compound	space group	method	remark	result
K<sub>2</sub>VSe<sub>2</sub>S	P-1	HSE06 hybrid DFT	-	calculated least direct gap 2.12 eV; calculated band gap with spin-orbit coupling 2.00 eV
K<sub>3</sub>Tl<sub>3</sub>CaBr<sub>8</sub>	R-3m	HSE06 hybrid DFT	-	calculated least direct gap 4.36 eV; calculated band gap with spin-orbit coupling 4.11 eV; calculated least direct gap with spin-orbit coupling 4.11 eV
Cs<sub>3</sub>KTh<sub>2</sub>S<sub>6</sub>	C2/m	HSE06 hybrid DFT	-	calculated least direct gap 2.91 eV; calculated band gap with spin-orbit coupling 2.87 eV; calculated least direct gap with spin-orbit coupling 2.87 eV
GdAlCO	R-3m	r2SCAN meta-GGA	-	calculated least direct gap 0.37 eV
C<sub>28</sub>H<sub>28</sub>CuN<sub>14</sub>	P-1	HSE06 hybrid DFT	-	calculated least direct gap 3.41 eV
Na2CaMoF8	Pmmm	r²SCAN+U	-	calculated least direct gap 3.04 eV
Na<sub>3</sub>CoGa<sub>3</sub>O<sub>8</sub>	R-3m	r²SCAN+U	-	calculated least direct gap 2.00 eV
CaCO3-IIIb	P-1	r2SCAN meta-GGA	-	calculated least direct gap 5.81 eV
RbKSiTe<sub>2</sub>S	C2/m	r²SCAN+rVV10	-	calculated least direct gap 2.00 eV; calculated band gap with spin-orbit coupling 1.92 eV
Cs<sub>2</sub>FeSnBr<sub>6</sub>	Immm	HSE06 hybrid DFT	-	calculated least direct gap 2.75 eV; calculated band gap with spin-orbit coupling 2.59 eV
CdPt(PO<sub>4</sub>)<sub>2</sub>	C2/m	HSE06 hybrid DFT	-	calculated least direct gap 3.64 eV; calculated band gap with spin-orbit coupling 3.39 eV; calculated least direct gap with spin-orbit coupling 3.67 eV
Cd<sub>2</sub>Zn<sub>2</sub>Te<sub>3</sub>Se	C2	GW (G₀W₀@r²SCAN)	-	calculated least direct gap 1.98 eV; quasiparticle weight at valence top 0.78; quasiparticle weight at conduction bottom 0.80; calculated band gap with spin-orbit coupling 1.77 eV; calculated least direct gap with spin-orbit coupling 1.77 eV
Tl<sub>2</sub>CaOsO<sub>6</sub>	C2/m	HSE06 hybrid DFT	-	calculated least direct gap 1.66 eV; calculated band gap with spin-orbit coupling 0.26 eV; calculated least direct gap with spin-orbit coupling 1.57 eV
Cs<sub>2</sub>Pr<sub>2</sub>NpSe<sub>6</sub>	C2/m	HSE06 hybrid DFT	4f levels left out	calculated least direct gap 2.44 eV
UV<sub>2</sub>O<sub>6</sub>	P4<sub>2</sub>/mnm	r²SCAN+U	-	calculated least direct gap 0.62 eV; calculated band gap with spin-orbit coupling 0.46 eV
Ba<sub>4</sub>Cr<sub>2</sub>TaS<sub>9</sub>	P321	HSE06 hybrid DFT	-	calculated least direct gap 1.42 eV